With r2SCAN meta-GGA, we obtain for Ti₂Ni₂AlSb (I4̄2d, tetragonal) a principal EFG component V_zz at the Ti site of -1.73 ×10²¹ V/m², a η of the EFG at Ti of 0.94, a magnitude of the Ti quadrupole coupling constant of 10.3 MHz, a highest pure quadrupole resonance frequency of titanium of 2.00 MHz, a principal EFG component V_zz at the Ni site of 3.48 ×10²¹ V/m² and a η of the EFG at Ni of 0.91.

With r2SCAN+rVV10, we obtain for Na₂Ti(OH)₆ (R3̄, rhombohedral) a principal EFG component V_zz at the H site of 4.26 ×10²¹ V/m², a η of the EFG at H of 0.04, a magnitude of the H quadrupole coupling constant of 0.294 MHz and a highest pure quadrupole resonance frequency of hydrogen of 0.224 MHz.